DFT results

Si(111) with one H on each top Si atom, etch step (*Si)Ge(OH)3 + HF(g) + H2O(g) → *SiH + GeF(OH)3(g) + H2O(g) (HF breaking the last Ge-Si back bond, with H2O as the proton's relay), surface unit cell of 1.15 nm²
functional: HSE06-D3(BJ)//r²SCAN+rVV10
remark: not checked against measurements
total adsorption energy of both molecules before reaction, negative if bound: -1.11 eV
energy of reaction between the separated reactants and the separated products: 0.17 eV
reaction energy before product desorption, relative to the separated reactants: -0.61 eV
desorption energy of the two gaseous products together: 0.78 eV

a free-standing (011) film of 8 cation layers cut from polar orthorhombic (Pca21) HfO2, polar axis c, with 3 HF taken up on each face per 37 Å² cell
functional: LDA on r²SCAN+rVV10 geometries
remark: not checked against measurements
E_rel of the parent crystal (reference: bulk monoclinic P21/c): 48.6 meV per cation

adsorbate-free Ge-terminated Si(001) surface with 2×1 periodicity, neutral Ga atom on Si's site, surface cell area 2.36 nm²
functional: rev-vdW-DF2//r²SCAN+rVV10
remark: r2SCAN+rVV10 missed its lab check; may include the trapping of the dopant's carrier
E(layer 2) − E(layer 9): -0.32 eV
energy change on moving the atom from the ninth to the third layer, between dimer rows: -0.24 eV
energy change on moving the atom from the ninth to the third layer, beneath a dimer row: -0.31 eV
E_seg(9→4), inter-row site, negative = favourable: -0.17 eV
segregation energy to the 4th atomic layer from the 9th, under a dimer row (negative = energetically favored): -0.06 eV
energy change on moving the atom from the ninth to the sixth layer: -0.04 eV

AlN (space group P63mc), ordered alloy formed by replacing 1 out of every 8 Al atoms with Fe, hexagonal wurtzite, P3m1-symmetric Al7FeN8 cell with no net charge, shear deformation in the (10-10)[-12-10] system, otherwise stress-free
functional: GGA-PBEsol
shear force per unit deformed area at 1.4% shear strain: 1.53 GPa
shear force per unit deformed area at 3.5% shear strain: 3.79 GPa
shear force per unit deformed area at 7% shear strain: 7.33 GPa
shear force per unit deformed area at 10.5% shear strain: 10.5 GPa
shear force per unit deformed area at 14% shear strain: 13.0 GPa
shear force per unit deformed area at 17.5% shear strain: 14.7 GPa

monolayer MoS2, with one top S in 16 missing, etch step HCl(g) → Cl (on 1 Mo) + H (on 2 Mo) (HCl splitting its H-Cl bond, starting over Mo and S), surface unit cell of 1.40 nm²
functional: transition-state theory on RPBE//r²SCAN+rVV10
remark: not checked against measurements
log10 r (r in s⁻¹ per free site) from the gas phase at 1 Torr, 25 °C: -14.9
log10 r (r in s⁻¹ per free site) from the gas phase at 1 Torr, 250 °C: -7.2
log10 r (r in s⁻¹ per free site) from the gas phase at 1 Torr, 600 °C: -3.0

adsorbed layer of H atoms on Hf/N-terminated HfN(100), 1.03 nm² surface supercell
functional: rev-vdW-DF2
remark: the program warned about an electronic state
work function Φ at 17.5 nm⁻²: 5.78 eV
layer-averaged Bader charge of the adsorbates at a surface density of 17.5 nm⁻²: -0.42 e
work function Φ at 19.5 nm⁻²: 6.24 eV
layer-averaged Bader charge of the adsorbates at a surface density of 19.5 nm⁻²: -0.42 e
work function Φ at 23.4 nm⁻²: 5.93 eV
layer-averaged Bader charge of the adsorbates at a surface density of 23.4 nm⁻²: -0.32 e

cubic W (space group Im-3m), substitutional Zr on the W site at the maximum of the generalized stacking fault energy (GSFE) curve for 1/2[1-11] slip on the (110) plane
functional: r²SCAN
Bader charge of Zr at the site nearest the fault plane: 1.29 e
d_min(Zr–X) at the site nearest the fault plane, X = any neighboring atom: 2.801 Å
Bader charge of Zr far from the fault: 1.30 e
nearest-neighbor distance of Zr far from the fault: 2.788 Å
relaxation volume at a bulk-like site far from the fault plane: 4.2 Å^3

Ir (space group Fm-3m), Cu on Ir's site at the 1/2⟨110⟩ 60° dislocation, Burgers vector 1/2⟨110⟩, line along ⟨110⟩, glide plane (111), one defect per 8.1 Å of line
functional: GGA-PBEsol
distance between Cu and its closest neighboring atom at the core: 2.54 Å
Löwdin atomic charge of Cu at the dislocation core: 0.56 e
core-centre distance of the minimum-energy site: 6.2 Å
excess Voronoi volume of the lowest-energy site, evaluated in the undecorated dislocation core: -1.8 %

monoclinic Al7BN8 (space group Cm), vanadium-on-Al substitution, ordered-alloy cell, site 4b, N coordination number 4, mean interatomic distance to these N atoms 1.90 Å
functional: DD-RSH-CAM
remark: less sure for a partly filled d or f shell; a charge may not be stable; the carriers may be the host's own; this method missed its lab check
(3−/2−) level relative to the valence band maximum: 5.73 eV
(3−/2−) level's depth below the conduction band minimum: 0.18 eV
(4−/3−) level relative to the valence band maximum: 5.85 eV
(4−/3−) level's depth below the conduction band minimum: 0.06 eV

reaction Mo((CH3)3CN)2(N(CH3)2)2* → Mo((CH3)3CN)(N(CH3)2)2* + (CH3)3CN* on Mo(321)
functional: harmonic transition-state theory on optB88-vdW//rev-vdW-DF2
remark: the same calculation in rev-vdW-DF2 missed its lab check on barriers; no saddle was found on the path
base-10 logarithm of the forward reaction rate constant in s⁻¹ at 200 °C: 9.4
base-10 logarithm of the forward reaction rate constant in s⁻¹ at 300 °C: 10.0
base-10 logarithm of the forward reaction rate constant in s⁻¹ at 400 °C: 10.4
log10(k_rev/s⁻¹) at 300 °C, per site at unit coverages: -8.8
log₁₀ of the surface reaction probability per collision from the gas phase at 300 °C: 0.0

amorphous InGaZnO4 with a low mass density of 5.24 g cm⁻³, Ga atom (bonded to 4 O at 1.81 to 1.89 Å), quenched sample no. 6, free of defects
functional: LAK on r²SCAN geometries
remark: such values missed their lab check; a learned potential made the glass
C_Q(⁷¹Ga): 13.7 MHz

single Hf_Si defect 0.5 Å beneath the Si-terminated t-MoSi2(112) surface
functional: BEEF-vdW on rescaled rev-vdW-DF2 geometries
remark: the same calculation in rev-vdW-DF2 missed its lab check on pure metals
substitution energy of Hf for Si relative to bulk Hf and bulk Si: 0.09 eV
E_segr from a like site at 4.4 Å depth to this site (negative if exothermic): -1.08 eV

RhSi deposition by thermal ALD on (011)-oriented, silicon-terminated RhSi (isostructural with MnP, b < a < c) exposed to Rh(CH2CHCH2)(CO)2 and then SiH3Cl in each cycle, doses: 10 Pa for 2 s then 100 Pa for 10 s, with 5 s purges
functional: a mean-field microkinetic model on rev-vdW-DF2 (worse than guessing on published processes)
remark: this model missed its lab check; growth from the precursor alone may be false; the model has no sink for the precursor's carbon, so any that stays limits growth; some by-products' volatility is assumed; no growth of RhSi, with solid SiC favoured; that may be false, as this functional puts deposition too far uphill
net per-cycle Rh growth at 100 °C: 0.00 atoms/nm²
net per-cycle Si growth at 100 °C: 0.00 atoms/nm²

gas-phase reaction Ga(tBu)3 → Ga(tBu)2 + tBu
functional: r²SCAN-D4//PBE0-D3(BJ)
remark: not checked against measurements
reaction enthalpy for bond cleavage at 298 K: 214.3 kJ mol⁻¹

an isolated pair of neutral Tc and Rh atoms, lowest electronic state found, head-on collision, by centre-of-mass energy
functional: scalar-relativistic CCSD(T)
remark: not checked against measurements; less sure, as one determinant describes the pair poorly
minimum interatomic separation R_min in a collision at 300 eV: 0.909 Å

a-In2O3, O atom (bonded to 4 In; 3.81 Å from the defect) at an O vacancy (charge +2; the missing O was bonded to 3 In; nearest metals In at 2.1 Å, In at 2.1 Å, In at 2.3 Å, In at 3.5 Å and In at 3.6 Å)
functional: HSE06 on r²SCAN geometries
remark: such values missed their lab check; a learned potential made the glass; includes a lasting rearrangement of the glass
¹⁷O C_Q: 2.31 MHz

an isolated pair of neutral He and Ir atoms, lowest electronic state found, relative to the separate atoms
functional: scalar-relativistic r²SCAN
remark: not checked against measurements; lacks spin-orbit coupling, which matters here
pair potential V(r) at r = 1.2 Å: 5.411 eV
pair potential V(r) at r = 1.3 Å: 3.150 eV
pair potential V(r) at r = 1.4 Å: 1.947 eV
pair potential V(r) at r = 1.5 Å: 1.359 eV
pair potential V(r) at r = 1.6 Å: 1.101 eV
pair potential V(r) at r = 1.8 Å: 0.599 eV

SiBr3N(CH3)2 adsorbed on Si-terminated TiSi(210) (axes b < c < a)
functional: r²SCAN+rVV10//rev-vdW-DF2
remark: the same calculation in rev-vdW-DF2 missed its lab check
energy of adsorption (negative = exothermic): -1.04 eV
formation energy referenced to gas-phase CH4, NH3, SiH4, HBr and H2: -1.89 eV

cation–anion codoped Pca2₁ ZrO2 (Y on 3.12% of cation sites, F on 1.56% of anion sites), stress-free, one Zr31YO63F SQS, monodomain, 1 = long axis, 3 = polarization direction with fluorite as the nonpolar reference
functional: r²SCAN
remark: not checked against measurements
elastic modulus C11: 349 GPa
elastic modulus C22: 382 GPa
elastic modulus C33: 376 GPa
elastic modulus C23: 126 GPa
elastic modulus C13: 102 GPa
elastic modulus C12: 135 GPa

isolated Li⁰–Ta⁰ atom pair, state: lowest found, ratio: interaction energy / unscreened nuclear repulsion energy
functional: scalar-relativistic r²SCAN
remark: not checked against measurements; lacks spin-orbit coupling, which matters here
screening function χ at an internuclear separation of 0.7 Å: 0.0270
screening function χ at an internuclear separation of 0.8 Å: 0.0191
screening function χ at an internuclear separation of 0.9 Å: 0.0135
screening function χ at an internuclear separation of 1 Å: 0.00952
screening function χ at an internuclear separation of 1.1 Å: 0.00668
screening function χ at an internuclear separation of 1.2 Å: 0.00473

CF2CCHCCF adsorbed on Al-terminated θ-CuAl2(001)
functional: detailed balance with unit sticking on rev-vdW-DF2
remark: this method missed its lab check on binding energies
log10 of the rate constant for desorption in s⁻¹ at 200 °C: -27.7
log10 of the rate constant for desorption in s⁻¹ at 300 °C: -19.4
log10 of the rate constant for desorption in s⁻¹ at 400 °C: -13.6

hexagonal TaSi2 (space group P6422), (10-10) facet, outer planes as cut: Ta/Si2/Si/Ta2 at depths of 0.0/0.7/1.3/2.1 Å
functional: rev-vdW-DF2
remark: not checked against measurements
surface formation energy (at mid-range chemical potentials): 2.76 J/m²
surface formation energy (Si-poor limit): 2.69 J/m²
surface formation energy (Si-rich limit): 2.83 J/m²

InGaZnO4 (space group R3m) doped with 1.4×10²¹ cm⁻³ Zr on 11.1% of the Zn sites, gallium and zinc occupying different crystal layers, neutral dopant superlattice, r2SCAN cell parameters of the undoped host, SOC excluded
functional: HSE06 on r²SCAN geometries
remark: not checked against measurements
EF − EC: 1.939 eV

gas-phase oxidative-addition TS for PtCl2(CO) + H2 → PtH2Cl2(CO), 2-step reaction in the singlet state, step 2
functional: ωB97X-D3(BJ)
internuclear distance R(H-H) of the bond that undergoes scission: 1.42 Å
MBO of the breaking H–H bond: 0.17
Pt–H distance for the shorter bond formed in the reaction: 1.53 Å
Mayer bond order of the shorter Pt-H bond formed in the reaction: 0.82
Pt–H distance for the longer bond formed in the reaction: 1.56 Å
Pt–H bond order (Mayer) for the longer of the bonds formed in the reaction: 0.74